Calculated properties

We ran r2SCAN meta-GGA on zincblende GaN with 12.5% Sc cation substitution (cell and ions relaxed to zero stress, single Ga₄₂Sc₆N₄₈ SQS cell) (remark: not checked against measurements) and found that its total energy relative to the wurtzite structure is 29.0 meV per formula unit. When layered hexagonal phase of GaN with an yttrium cation fraction of 4.17%, constrained to stay flat (cell and ions relaxed to zero stress, single Ga₄₆Y₂N₄₈ SQS cell) is calculated with r2SCAN meta-GGA (remark: not checked against measurements), the total energy relative to the wurtzite structure is 460.6 meV per formula unit. When planar-constrained hexagonal h-AlN with 16.7% of the cations replaced by Ca and 16.7% by Si (cell and ions relaxed to zero stress, single Al₃₂Ca₈Si₈N₄₈ SQS cell) is calculated with HSE06 on r2SCAN+rVV10 geometries (remark: not checked against measurements), the total energy relative to the wurtzite structure is 317.8 meV per formula unit. We ran GGA-PBEsol on zincblende AlN with 25% La cation substitution (cell and ions relaxed to zero stress, single Al₃₆La₁₂N₄₈ SQS cell) (remark: not checked against measurements) and found that its total energy relative to the wurtzite structure is 96.9 meV per formula unit. We ran GGA-PBEsol on layered hexagonal (held flat) GaN with La on 4.17% of the cation sites (stress-free, one quasi-random Ga46La2N48 cell) (remark: not checked against measurements) and found that its total energy relative to the wurtzite structure is 442.1 meV per formula unit. When rock salt GaN with Ca on 8.33% of the cation sites and Zr on 8.33% of the cation sites (stress-free, one quasi-random Ga40Ca4Zr4N48 cell) is calculated with GGA-PBEsol (remark: the same calculation in r2SCAN+rVV10 missed its lab check), the total energy relative to the wurtzite structure is 562.1 meV per formula unit. We ran HSE06 on r2SCAN+rVV10 geometries on Y-substituted AlN in the rocksalt structure (Y cation-site fraction 50%) (cell and ions relaxed to zero stress, single Al₂₄Y₂₄N₄₈ SQS cell) (remark: the same calculation in r2SCAN+rVV10 missed its lab check) and found that its total energy relative to the wurtzite structure is 220.8 meV per formula unit. We ran GGA-PBEsol on zinc blende AlN with Zn on 6.25% of the cation sites and Mo on 2.08% of the cation sites (stress-free, one quasi-random Al44Zn3MoN48 cell) (remark: not checked against measurements) and found that its total energy relative to the wurtzite structure is 25.9 meV per formula unit. When planar-constrained hexagonal h-GaN with 4.17% of the cations replaced by Zn and 4.17% by Si (cell and ions relaxed to zero stress, single Ga₄₄Zn₂Si₂N₄₈ SQS cell) is calculated with r2SCAN+rVV10 (remark: not checked against measurements), the total energy relative to the wurtzite structure is 486.5 meV per formula unit. When zinc blende ZnO with Mg on 16.7% of the cation sites (stress-free, one quasi-random Zn40Mg8O48 cell) is calculated with GGA-PBEsol (remark: not checked against measurements), the total energy relative to the wurtzite structure is 18.9 meV per formula unit. We ran r2SCAN meta-GGA on zinc blende Al0.83Sc0.17N with In on 2.08% of the cation sites (stress-free, one quasi-random Al39Sc8InN48 cell) (remark: not checked against measurements) and found that its total energy relative to the wurtzite structure is 70.3 meV per formula unit. When layered hexagonal phase of Al₀.₇₅Sc₀.₂₅N with an indium cation fraction of 4.17%, constrained to stay flat (cell and ions relaxed to zero stress, single Al₃₄Sc₁₂In₂N₄₈ SQS cell) is calculated with r2SCAN meta-GGA (remark: not checked against measurements), the total energy relative to the wurtzite structure is 152.0 meV per formula unit. We ran GGA-PBEsol on Y-substituted Al₀.₈₃Sc₀.₁₇N in the rocksalt structure (Y cation-site fraction 4.17%) (cell and ions relaxed to zero stress, single Al₃₈Sc₈Y₂N₄₈ SQS cell) (remark: the same calculation in r2SCAN+rVV10 missed its lab check) and found that its total energy relative to the wurtzite structure is 153.8 meV per formula unit. We ran HSE06 on r2SCAN+rVV10 geometries on rock salt GaN with Mg on 12.5% of the cation sites and compensating vacancies on 4.17% of the N sites (stress-free, one quasi-random Ga42Mg6N46 cell) (remark: the same calculation in r2SCAN+rVV10 missed its lab check) and found that its total energy relative to the wurtzite structure is 662.8 meV per formula unit. We ran HSE06 on r2SCAN+rVV10 geometries on zinc blende GaN co-doped with 16.7% Ca and 16.7% Zr on the cation sites (cell and ions relaxed to zero stress, single Ga₃₂Ca₈Zr₈N₄₈ SQS cell) (remark: not checked against measurements; sensitive to the k-mesh or electronic state) and found that its total energy relative to the wurtzite structure is 53.5 meV per formula unit. When layered hexagonal GaN (layers constrained to be planar) with 16.7% of all cations replaced by Sc, exclusively in alternate basal planes (no external stress, supercell composition Ga₄₀Sc₈N₄₈) is calculated with r2SCAN+rVV10 (remark: not checked against measurements), the total energy relative to the wurtzite structure is 344.5 meV per formula unit. When zinc blende AlN with Zr on 12.5% of the cation sites and compensating vacancies on 4.17% of the cation sites (stress-free, one quasi-random Al40Zr6N48 cell) is calculated with r2SCAN+rVV10 (remark: not checked against measurements), the total energy relative to the wurtzite structure is 84.6 meV per formula unit. We ran r2SCAN+rVV10 on zinc blende AlN co-doped with 12.5% Zn and 12.5% Hf on the cation sites (cell and ions relaxed to zero stress, single Al₃₆Zn₆Hf₆N₄₈ SQS cell) (remark: not checked against measurements) and found that its total energy relative to the wurtzite structure is 27.8 meV per formula unit. When Mg/Si co-doped rocksalt GaN with 4.17% Mg and 4.17% Si on the cation sites (cell and ions relaxed to zero stress, single Ga₄₄Mg₂Si₂N₄₈ SQS cell) is calculated with HSE06 on r2SCAN+rVV10 geometries (remark: the same calculation in r2SCAN+rVV10 missed its lab check), the total energy relative to the wurtzite structure is 900.8 meV per formula unit. When zinc blende GaN with Zn on 4.17% of the cation sites and Zr on 4.17% of the cation sites (stress-free, one quasi-random Ga44Zn2Zr2N48 cell) is calculated with DFT-LDA (remark: not checked against measurements), the total energy relative to the wurtzite structure is 22.0 meV per formula unit. We ran r2SCAN+rVV10 on layered hexagonal (held flat) Ga0.75Sc0.25N with Lu on 2.08% of the cation sites (stress-free, one quasi-random Ga35Sc12LuN48 cell) (remark: not checked against measurements) and found that its total energy relative to the wurtzite structure is 256.1 meV per formula unit. We ran DFT-LDA on zincblende GaN with 41.7% Sc cation substitution (cell and ions relaxed to zero stress, single Ga₂₈Sc₂₀N₄₈ SQS cell) (remark: not checked against measurements) and found that its total energy relative to the wurtzite structure is 28.8 meV per formula unit. We ran r2SCAN+rVV10 on zincblende AlN with 16.7% B cation substitution (cell and ions relaxed to zero stress, single Al₄₀B₈N₄₈ SQS cell) (remark: not checked against measurements) and found that its total energy relative to the wurtzite structure is 45.5 meV per formula unit. We ran HSE06 on r2SCAN+rVV10 geometries on zincblende Al₀.₇₅Sc₀.₂₅N with 12.5% Gd cation substitution (cell and ions relaxed to zero stress, single Al₃₀Sc₁₂Gd₆N₄₈ SQS cell) (remark: not checked against measurements) and found that its total energy relative to the wurtzite structure is 118.0 meV per formula unit. When Zn/Si co-doped rocksalt GaN with 8.33% Zn and 8.33% Si on the cation sites (cell and ions relaxed to zero stress, single Ga₄₀Zn₄Si₄N₄₈ SQS cell) is calculated with HSE06 on r2SCAN+rVV10 geometries (remark: the same calculation in r2SCAN+rVV10 missed its lab check), the total energy relative to the wurtzite structure is 894.7 meV per formula unit. We ran r2SCAN+rVV10 on Zn/Si co-doped rocksalt GaN with 16.7% Zn and 16.7% Si on the cation sites (cell and ions relaxed to zero stress, single Ga₃₂Zn₈Si₈N₄₈ SQS cell) (remark: this method missed its lab check) and found that its total energy relative to the wurtzite structure is 822.9 meV per formula unit. We ran HSE06 on r2SCAN+rVV10 geometries on zinc blende GaN with Sc on 50% of the cation sites (stress-free, one quasi-random Ga24Sc24N48 cell) (remark: not checked against measurements) and found that its total energy relative to the wurtzite structure is 63.9 meV per formula unit. We ran DFT-LDA on zinc blende Zn0.67Mg0.33O with Sr on 8.33% of the cation sites (stress-free, one quasi-random Zn28Mg16Sr4O48 cell) (remark: not checked against measurements) and found that its total energy relative to the wurtzite structure is 22.4 meV per formula unit. We ran r2SCAN meta-GGA on Mg/Nb co-doped rocksalt GaN with 16.7% Mg and 8.33% Nb on the cation sites (cell and ions relaxed to zero stress, single Ga₃₆Mg₈Nb₄N₄₈ SQS cell) (remark: the same calculation in r2SCAN+rVV10 missed its lab check) and found that its total energy relative to the wurtzite structure is 602.3 meV per formula unit. We ran r2SCAN meta-GGA on Cd-substituted ZnO in the rocksalt structure (Cd cation-site fraction 4.17%) (cell and ions relaxed to zero stress, single Zn₄₆Cd₂O₄₈ SQS cell) (remark: the same calculation in r2SCAN+rVV10 missed its lab check) and found that its total energy relative to the wurtzite structure is 203.1 meV per formula unit. When Zn/Ti co-doped rocksalt GaN with 8.33% Zn and 8.33% Ti on the cation sites (cell and ions relaxed to zero stress, single Ga₄₀Zn₄Ti₄N₄₈ SQS cell) is calculated with HSE06 on r2SCAN+rVV10 geometries (remark: the same calculation in r2SCAN+rVV10 missed its lab check), the total energy relative to the wurtzite structure is 779.4 meV per formula unit. When Ca/Ti co-doped rocksalt GaN with 25% Ca and 25% Ti on the cation sites (cell and ions relaxed to zero stress, single Ga₂₄Ca₁₂Ti₁₂N₄₈ SQS cell) is calculated with GGA-PBEsol (remark: the same calculation in r2SCAN+rVV10 missed its lab check), the total energy relative to the wurtzite structure is 219.7 meV per formula unit.